First-principles data

1. one Ta atom on free-standing monolayer 1H-MoS2 with Nb in place of one Mo: HSE06+rVV10 on r²SCAN+rVV10 geometries (remark: not checked against measurements; assumes that the spin changes freely; a lower state that displaces an atom of the sheet isn't counted) energy barrier for passing through the monolayer from its lowest-energy site 1.84 eV
2. amorphous indium zinc oxide with an atomic In:Zn ratio of 2:1, O atom (bonded to 2 In and 2 Zn at 1.94 to 2.33 Å), pristine structure from quench run 1: HSE06 on r²SCAN geometries (remark: such values missed their lab check; a learned potential made the glass) ¹⁷O NMR quadrupolar coupling parameter C_Q 2.70 MHz
3. amorphous indium gallium zinc oxide with an atomic ratio of In:Ga:Zn = 1:3:6, O atom (of a hydroxyl; neighbours Zn at 1.98 Å (which has 5 O), Ga at 2.02 Å (5 O); H at 0.964 Å; 0.96 Å from the defect) at interstitial H (charge -1; as a hydroxyl; nearest metals Zn at 2.5 Å, Ga at 2.5 Å, In at 2.6 Å, Zn at 2.6 Å and Zn at 2.9 Å): LAK ΔSCF on r²SCAN geometries (remark: a learned potential made the glass; metals trap two of the electrons, and in HSE06 such forms are almost never as stable as charge +1; includes a lasting rearrangement of the glass; without the cell's charged background, about 0.2 eV higher per unit of positive charge) O 1s binding energy relative to the average for oxygen in the defect-free film 0.66 eV
4. alpha-Al₂O₃, iron-on-aluminum substitution, charge +2, spin 3/2, about C3 symmetry, nucleus: Fe with 6 O at 1.80 to 1.91 Å, part of the defect and with the most spin: DD-PBE0 on HSE06 geometries (remark: transition-metal guests' couplings missed their lab check; the orbital term is left out, and may be large) ⁵⁷Fe Fermi contact coupling -14.2 MHz, anisotropic ⁵⁷Fe hyperfine coupling constant b (A∥ = a + 2b) 0.07 MHz
5. a-InGaZnO₄ at a low density of 4.75 g/cm³, O atom (bonded to 1 Ga and 2 Zn; 3.37 Å from the defect) at an O vacancy (charge 0; the missing O was bonded to 1 In and 3 Zn; nearest metals Zn at 1.6 Å, In at 1.6 Å, Zn at 2.3 Å, Zn at 3.0 Å and Zn at 3.1 Å): r²SCAN (remark: not checked against measurements; a learned potential made the glass; includes a lasting rearrangement of the glass; with the core hole its sign may differ) initial-state oxygen 1s core-electron binding energy minus its mean value in the film without defects -0.11 eV, O 1s BE shift (initial state only, same atom, defective minus pristine) 0.02 eV
6. intermetallic CuAl₂ in I4/mcm, silver-on-copper substitution, chemical potentials bounded by the elemental phases or spontaneous vacancy formation, competing compounds not considered: r²SCAN (remark: not checked against measurements) solution energy of Ag under Cu-rich conditions, relative to bulk Ag 1.00 eV, solution energy of Ag under Al-rich conditions, relative to bulk Ag 0.52 eV
7. H-terminated Si(001)-(2×1) with one subsurface C atom directly below the reaction site, reaction Ge2H6(g) + H* → GeH3* + GeH4(g) (exchange with a surface group; the molecule's Ge atom gives one of its own H atoms to the leaving group, and takes the surface's) at a surface Si atom, surface cell area 2.36 nm²: transition-state theory on r²SCAN+rVV10 (remark: not checked against measurements) log10(rate/s⁻¹) per free site from the gas at 1 Torr, 400 °C -6.5, log10(rate/s⁻¹) per free site from the gas at 1 Torr, 600 °C -4.2, log10(rate/s⁻¹) per free site from the gas at 1 Torr, 800 °C -2.8, log10(rate/s⁻¹) per free site from the gas at 1 Torr, 1000 °C -1.7, log10 k (s⁻¹) for barrier crossing from the adsorbed state, 400 °C 2.2, log10 k (s⁻¹) for barrier crossing from the adsorbed state, 600 °C 4.9
8. the gas-phase dissociative electron attachment e⁻ + InMeBr → InMe⁻ + Br: B2GP-PLYP-D3(BJ)//ωB97X-D3(BJ) (remark: not checked against measurements) minimum energy thermochemically required for the reaction at 0 K 2.14 eV
9. clean p(2×2)-reconstructed Ge(100) surface with asymmetric (buckled) dimers after uptake of 1.6 F atoms/nm², reaction HF(g) → F(surface) + 1/2 H2(g), surface unit cell of 1.28 nm²: r²SCAN+rVV10 (remark: this method missed its lab check on metals) average reaction energy from zero to this coverage -1.00 eV
10. gallium nitride GaN, tantalum-on-gallium substitution, 1E20 defects/cc, defect charge +2, free-carrier scattering off: HSE06 (partly with r²SCAN force constants) + T-matrix and Boltzmann transport (remark: the same calculation in r2SCAN missed its lab check on dopants that give free carriers; the defect's scattering is probably a little low; from a small supercell, whose images affect the defect strongly) average rate of phonon scattering by defects at 1 THz 0.17 ns⁻¹, average rate of phonon scattering by defects at 1.5 THz 0.96 ns⁻¹, average rate of phonon scattering by defects at 2 THz 3.8 ns⁻¹, average rate of phonon scattering by defects at 3 THz 48 ns⁻¹, average rate of phonon scattering by defects at 4 THz 93 ns⁻¹, average rate of phonon scattering by defects at 6 THz 51 ns⁻¹
11. Si, complex of interstitial hydrogen and a substitutional gold impurity, charge -1, C1 but nearly Cs symmetry, local vibrational mode: the only one, mainly a stretch of Au-H: r²SCAN H→D isotope shift of the defect's harmonic vibrational frequency -559.7 cm^-1, harmonic H/D frequency ratio with the defect's H replaced by D 1.411
12. otherwise clean Si(001)-2×1 with rebonded SB steps, reaction CH3* + H* → CH4(g) (recombinative desorption) at the two atoms of the upper terrace's last dimer (Ge-CH3 and Ge-H), 4.73 nm² cell: r²SCAN+rVV10 (remark: not checked against measurements; a structure isn't fully relaxed; other bonds change too; the steps were kept buckled, though a level form with spins is lower in some methods; the surface rearranged as it relaxed) E_rxn to fully separated products 0.92 eV, reaction energy to the adsorbed products, before desorption 0.77 eV, desorption energy of the volatile product 0.15 eV
13. yttrium aluminum garnet (Y₃Al₅O₁₂), nickel-on-aluminum substitution, Wyckoff 16a site, 6-fold coordinated by O, mean neighbour distance 1.92 Å: DD-RSH-CAM (remark: a charge may not be stable; the carriers may be the host's own; this method missed its lab check) lowest stable defect charge state -2 e
14. bare Ir(111) surface, N atom (bonded to N and C, and to Ir of the surface) of intact adsorbed benzotriazole, areal coverage of 0.98 per square nanometer: r²SCAN on r²SCAN+rVV10 geometries Q_Bader of N (ground state) -0.65 e, QTAIM charge of N in the presence of the core hole, including the hole's charge -0.81 e, adsorbate's uptake of Bader electrons in response to core ionisation (overstates the charge transfer) 0.91
15. S substituting for Al at the coincidence interface of Al3Sc(111) with two sheets of graphene, one solute atom per 0.87 nm², matched at 3:16 surface cells, rotated by 30°, graphene strained by 1.8% and 1.8%: r²SCAN+rVV10 (remark: the same calculation in r2SCAN missed its lab check; an idealized interface, with no sites tried inside the graphene) ΔW_sep per solute atom (Rice-Wang), solute on the Al₃Sc fracture surface, negative for embrittlement 0.02 eV, solute-induced change in the work of separation per unit area, with the solute left on the Al₃Sc fracture surface 0.00 J/m2
16. bare (110) face of RuAl, F atom (in CF; bonded to C) of reacted CF2 (split into CF (on Ru) and F (on Al)), areal coverage of 1.00 per square nanometer: r²SCAN ΔSCF on r²SCAN+rVV10 geometries (remark: its lab check passed, but had no case like this; other products may be lower) binding energy of the F 1s photoemission line (zero at the Fermi level, calibrated using one measured line) 685.89 eV
17. Rh, substitutional gold impurity: r²SCAN (remark: the same calculation in PBEsol missed its lab check) elastic dipole P, with P_ij = P δ_ij (positive for expansion of the host) 6.3 eV
18. t-HfO₂:Ba (P42/nmc) with 3.12% Ba on the cation sublattice and 1.56% charge-compensating V_O on the O sublattice, in-plane lattice fixed to the polar phase's (001) plane at -2% biaxial strain, most stable orientation of this phase, one Hf₃₁BaO₆₃ special quasirandom structure: LDA (remark: the same calculation in r2SCAN+rVV10 missed its lab check; the tetragonal cell is distorted, and is tetragonal only on average) relative energy (polar Pca2_1 film = 0) 44.1 meV per formula unit
19. pristine Mo(110), HfCl4 adsorbed on a full inhibitor layer of acetic acid (bound by AcOH → C2H3O* + O* + ½ H2; 3.9 per nm²), lateral cell area 1.54 nm², under 10 Pa of gas: transition-state theory on r²SCAN+rVV10 (remark: not checked against measurements; with estimated vibrations) log10 of the equilibrium fractional coverage of the molecular (non-dissociated) precursor state at 250 °C, ignoring its reactions 0.0
20. the gas-phase ion-pair formation e⁻ + Bi(OH) → Bi⁺ + OH⁻ + e⁻: r²SCAN-D4//ωB97X-D3(BJ) (remark: not checked against measurements; an atom's spin-orbit lowering may be too small) minimum energy thermochemically required for the reaction at 0 K 8.60 eV
21. low quartz (SiO₂), complex of interstitial copper and a carbon-on-oxygen substitution, q = -1: r²SCAN q_Bader(O) for one atom 4.8 Å from the defect center -1.64 e, q_Bader(O) for one atom 5.5 Å from the defect center -1.64 e
22. SiH₂Br_ads → SiHBr_ads + H_ads on silicon-terminated Mo₃Si(110): rev-vdW-DF2 (remark: not checked against measurements) reaction energy at infinite separation of the adsorbed species 0.12 eV
23. O-deficient, Al-doped monoclinic ZrO₂ (P21/c), 6.25% of cation sites holding Al and 1.56% of O sites empty for charge neutrality, in-plane lattice fixed to the polar phase's (001) plane at +2% biaxial strain, most stable orientation of this phase, one Zr₃₀Al₂O₆₃ special quasirandom structure: LDA (remark: not checked against measurements; the polar phase is strongly distorted) relative energy (polar Pca2_1 film = 0) -61.6 meV per formula unit
24. hydroxylated monoclinic HfO2(-111), with 2.3 terminal OH and 2.3 bridging OH per nm², C atom (bonded to 3 H and Al; C-Al 1.95 Å) of intact adsorbed AlMe2Cl, coverage 0.76 per nm²: r²SCAN ΔSCF on r²SCAN+rVV10 geometries (remark: its lab check passed, but had no case like this) C 1s binding energy (referenced to the vacuum level of the adsorbate-free surface, calibrated to one measured line) 288.11 eV